[HSE06 ΔSCF on r2SCAN geometries] non-crystalline InGaZnO₄ formed by cooling at 3 kelvin per picosecond, random atom, no defects introduced (remark: not checked against measurements; a learned potential made the glass): core-level In 3d binding-energy shift (relative to its element's mean in the defect-free film, mean over 14 sites) = -0.09 eV, core-level In 3d binding-energy shift (relative to its element's mean in the defect-free film, lowest of 14 sites) = -0.63 eV, core-level In 3d binding-energy shift (relative to its element's mean in the defect-free film, highest of 14 sites) = 0.39 eV, scatter (1σ) of the core-level In 3d binding-energy shift (over 14 sites) = 0.28 eV, core-level In 3d binding-energy shift (relative to its element's mean in the defect-free film, mean over the 7 sites where it's bonded to 5 O) = 0.03 eV, core-level In 3d binding-energy shift (relative to its element's mean in the defect-free film, mean over the 7 sites where it's bonded to 6 O) = -0.21 eV